First-principles data

ordered InP$_{0.5}$Sb$_{0.5}$ [C2], (100) facet, 10.9 Å film / HSE / electron affinity 3.88 eV
CsLaTe$_{2}$ [R-3m], (11-20) facet, 11.7 Å film / r²SCAN / electron affinity 2.50 eV
NaMgCuF6 [P312], (11-20) surface, 10.3 Å film / GGA-PBEsol / electron affinity 7.50 eV
GaAlNAs [Pmn2$_{1}$], (100) facet, 13.9 Å film / GGA-PBEsol / electron affinity 4.24 eV